{"compound": "F6MnTi", "space_group": "R-3", "method": "PBEsol", "total magnetic moment per atom [μB/atom]": 0.62}
{"compound": "FeNi7", "space_group": "Fm-3m", "method": "PBEsol+SOC", "total magnetic moment per atom [μB/atom]": 0.89}
{"compound": "Cr2SiMoC4", "space_group": "P3m1", "method": "LAK", "total magnetic moment per atom [μB/atom]": 0.59}
{"compound": "NiZrF6", "space_group": "Fm-3m", "system": "+1.5% biaxial strain in the (001) plane", "method": "r2SCAN", "total magnetic moment per atom [μB/atom]": 0.25}